DFT results

compound  symmetry  method  density of states within about 0.2 eV of the Fermi level [states/eV per atom]
Ti2WCu6  P6/mmm  mBEEF  0.362